zinc-blende Si0.5Ge0.5 (No. 216), vanadium interstitial defect, an ordered alloy, charge +2, spin 3/2, about Td symmetry, nucleus: V with 4 Si at 2.51 Å and 6 Ge at 2.81 to 2.82 Å, part of the defect and with the most spin | PBEsol on HSE06 geometries (remark: not checked against measurements) | ⁵¹V nuclear quadrupole coupling constant (NQCC) 0.00 MHz
anatase TiO2 (I41/amd), vanadium (V, which isn't a vacancy) on Ti's site, charge 0, spin 1/2, about Cs symmetry, nucleus: V with 6 O at 1.77 to 2.08 Å, part of the defect and with the most spin | DD-PBE0 on HSE06 geometries (remark: not checked against measurements) | ⁵¹V nuclear quadrupole coupling constant (NQCC) -5.91 MHz
4H-CSi, Si-site As neighboring Si-site vanadium, 4H polytype, charge 0, spin 1, on the hexagonal site of Si and the quasi-cubic site of Si, about Cs symmetry, nucleus: V with 4 C at 2.01 to 2.07 Å, part of the defect and with the most spin | hybrid DFT (HSE06) (remark: not checked against measurements) | ⁵¹V nuclear quadrupole coupling constant (NQCC) -0.49 MHz | nuclear quadrupole coupling asymmetry η 0.13